First-principles data

Compound, Symmetry, System, Functional, Remark, Result
gas-phase dissociative ionization e⁻ + SiMe3(NEt2) → SiMe3 + NEt2⁺ (rearranged) + 2 e⁻, -, -, B2GP-PLYP-D3(BJ)//ωB97X-D3(BJ), not checked against measurements, 0 K thermochemical threshold energy 9.09 eV
"indium gallium oxide (amorphous, 1 In per 5 Ga)", -, "Ga atom (bonded to 4 O; 3.40 Å from the defect) at interstitial H (charge -1; as H on metal; nearest metals Ga at 1.5 Å, Ga at 2.8 Å, Ga at 3.1 Å, Ga at 3.3 Å and In at 3.4 Å)", r2SCAN, such values missed their lab check; a learned potential made the glass; usually not the lowest form at this charge, NQCC C_Q for Ga-71 -19.8 MHz; electric field gradient asymmetry parameter 0.71
originally unterminated anatase TiO2(101) in which 0.9 oxygen atoms per nm² have each been exchanged for 2 fluorine, -, "periodic surface cell, 1.16 nm² in area", rev-vdW-DF2//r2SCAN+rVV10, -, "E_vac(modified) − E_vac(unmodified), each relative to the potential deep in the slab 0.36 eV"
F⁻ attack on a Si(GeH3)(OH)2-GeH3 cluster representing SiGe with Si–Ge bond rupture in aqueous medium, -, "plus 3 explicit H2O, etchant conc. 1 M, proceeding associatively", LC-ωPBE-D3(BJ)/SMD//B3LYP-D4, this method missed its lab check; ωB97M-V's barriers for Ge and SiGe are far above those from measured etch rates, ΔG‡ at 25 °C (maximum rise in G from the reactants or any prior minimum) 49.9 kJ/mol; log10 of the per-bond transition state theory rate in s⁻¹ at 25 °C in 1 M etchant 4.1
"SiMe4 adsorbed on Si(110), with one H on each top Si atom", -, "coverage 0.80 per nm², intact", RPBE-D3//r2SCAN+rVV10, not checked against measurements, ΔE_ads (negative means binding) -0.30 eV
amorphous In-Ga-Zn-O (In:Ga:Zn = 2:3:1), -, "Zn atom (neighbours O at 1.93, 1.95, 1.95 and 2.29 Å; H at 1.75 Å; nearest metal Ga at 2.88 Å; 1.75 Å from the defect) at interstitial H (charge 0; as H on metal; nearest metals Zn at 1.8 Å, Ga at 2.2 Å, In at 2.5 Å, Ga at 3.2 Å and Ga at 3.4 Å)", r2SCAN, a learned potential made the glass; the structure isn't a minimum in HSE06; the isotropic part lacks core polarization; this form is never the stable one in HSE06, ⁶⁷Zn Fermi contact coupling constant -35.9 MHz; zinc-67 principal hyperfine parameter A of smallest magnitude -23.3 MHz; zinc-67 principal hyperfine parameter A of intermediate magnitude -38.7 MHz; ⁶⁷Zn hyperfine tensor eigenvalue of greatest magnitude -45.6 MHz
amorphous SiO2 with 4.1 OH per nm², -, "reaction O-[C4H12NSi]* + AlMe3 → O-AlMe2* + [C4H12NSi]Me (AlMe3 = trimethylaluminium) at a full inhibitor layer of bis(dimethylamino)dimethylsilane (bound by SiMe2(NMe2)2 + H* → SiC4H12N* + C2H7N; 2.1 per nm²), 1.45 nm² cell, gas at 10 Pa", transition-state theory on HSE06-D3(BJ)//r2SCAN+rVV10, not checked against measurements; one patch of a glass that a learned potential made; other bonds change too; the slab has a lower form; with estimated vibrations, "log10 of the site-normalized net reaction rate in s⁻¹ at 150 °C, with competing channels neglected -11.0; log10 of the site-normalized net reaction rate in s⁻¹ at 250 °C, with competing channels neglected -9.1; log10 of the site-normalized net reaction rate in s⁻¹ at 350 °C, with competing channels neglected -7.9"
gas-phase dissociative electron attachment e⁻ + ZrCpBr → ZrBr + Cp⁻, -, -, ωB97M-V//ωB97X-D3(BJ), not checked against measurements; a ground state's spin is unsure, 0 K thermochemical threshold energy 3.23 eV
a-InGaZnO4 cooled at a rate of 270 × 10¹² K/s, -, "O atom (bonded to 1 In and 3 Zn; to 2 In and 2 Zn without the defect; 3.21 Å from the defect) at an O vacancy holding two H (charge 0; as two H on metals; the missing O was bonded to 1 In, 1 Ga and 2 Zn; nearest metals Ga at 1.9 Å, Zn at 2.1 Å, Zn at 3.1 Å, In at 3.3 Å and In at 3.4 Å)", r2SCAN, such values missed their lab check; a learned potential made the glass; includes a lasting rearrangement of the glass, NQCC C_Q for ¹⁷O 1.81 MHz; electric field gradient asymmetry parameter 0.74
decomposition of adsorbed IrF to Ir and F adatoms on Ir(111) precovered with 16.5 × 10¹⁴ Si atoms/cm², -, slab area 1.03 × 10⁻¹⁴ cm² per cell, r2SCAN+rVV10//rev-vdW-DF2, "the same calculation in rev-vdW-DF2 missed its lab check on clean surfaces' barriers; the surface itself rearranges; the layer rearranges into a lower form than its reference; the layer has a lower arrangement that the search missed; the barrier may be far too high, as the path may not begin at the reactant's lowest pose; counts from the reactant's rearranged layer; the top may be too high, as its layer is in a higher form than the reactant's; the layer is metastable", Ea from the adsorbed reactant 0.68 eV
clean Mo(110) surface, -, "reaction MoOCl4 → MoOCl3* + Cl* at a full inhibitor layer of pyridine (bound by pyridine → C5H4N* + ½ H2; 4.6 per nm²), less one molecule per cell,, 1.54 nm² periodic slab, gas held at 10 Pa", transition-state theory on optB88-vdW//r2SCAN+rVV10, "not checked against measurements; from a constrained structure, not a true saddle; the inhibitors move aside, over an unknown barrier; with estimated vibrations", "log10 of the site-normalized net reaction rate in s⁻¹ at 250 °C, with competing channels neglected 4.2; log10 of the site-normalized net reaction rate in s⁻¹ at 400 °C, with competing channels neglected 4.1; log10 of the site-normalized net reaction rate in s⁻¹ at 550 °C, with competing channels neglected 4.1"
"gallium zinc oxide (amorphous, 2 Ga per 1 Zn)", -, "O atom (bonded to 3 Ga; 3.16 Å from the defect) at an O vacancy holding two H (charge +2; as one H on metal and a hydroxyl; the missing O was bonded to 3 Ga; nearest metals Ga at 1.6 Å, Ga at 2.0 Å, Ga at 2.7 Å, Ga at 3.4 Å and Ga at 3.4 Å)", r2SCAN, such values missed their lab check; a learned potential made the glass; includes a lasting rearrangement of the glass, NQCC C_Q for ¹⁷O 5.41 MHz; electric field gradient asymmetry parameter 0.41
"wurtzite-type ZnO(10-10), clean surface", -, "reaction Zn* + HCOOH(g) → Zn(HCOO)* + H* (on O) at a top Zn atom (originally bonded to 3 O), periodic surface cell, 1.34 nm² in area", RPBE//r2SCAN+rVV10, not checked against measurements, ΔE_uptake of the ligand -1.56 eV
Ru, P63/mmc, "in tension along [0001], other stresses relaxed", RPBE, past the first instability in r2SCAN, tensile Cauchy stress σ at a strain of 7.5% 31.8 GPa; tensile Cauchy stress σ at a strain of 10% 38.8 GPa; tensile Cauchy stress σ at a strain of 12.5% 43.8 GPa; tensile Cauchy stress σ at a strain of 15% 46.3 GPa; tensile Cauchy stress σ at a strain of 17.5% 46.8 GPa; tensile Cauchy stress σ at a strain of 20% 46.3 GPa
splitting of adsorbed cyclo[CH(SiH2)CHCHCHCH] into adsorbed Cp and adsorbed SiH2 on the Co/Si-terminated (100) facet of CoSi, -, -, rev-vdW-DF2, not checked against measurements, reaction energy at infinite separation of the adsorbed species 0.46 eV
amorphous In-Ga-Zn-O (In:Ga:Zn = 3:1:2), -, "O atom (bonded to 2 In and 1 Zn; to 3 In and 1 Zn without the defect; 2.70 Å from the defect) at an O vacancy holding two H (charge 0; as two H on metals; the missing O was bonded to 1 In, 1 Ga and 2 Zn; nearest metals Zn at 1.9 Å, Ga at 1.9 Å, Zn at 2.2 Å, In at 2.8 Å and Ga at 3.4 Å)", r2SCAN, not checked against measurements; a learned potential made the glass; with the core hole its sign may differ, initial-state O 1s core-level binding energy shift relative to the O average in the defect-free film -0.65 eV; initial-state O 1s core-level shift (CLS) from the same atom's binding energy in the pristine structure -0.88 eV